Calculated properties

formula	system	theory	remark	shortest Ta–N bond length [Å]	length of the longest tantalum–nitrogen bond [Å]	interatomic distance of the Ta-Ga bond (substrate to adsorbate) [Å]
structurally distorted (100)-oriented cubic TaN with a bare surface	surface Ta atom (bonded to 5 N, and to Ga of the adsorbate; 0.7 Å below the adsorbate-free surface's top heavy atom) beside reacted GaCl3 (split into Cl2Ga (on Ta) and Cl (on Ta)), coverage = 0.65/nm2	r2SCAN+rVV10	the thin slab distorts; the surface is metastable, as it has a lower form; other products may be lower	2.16	2.33	2.78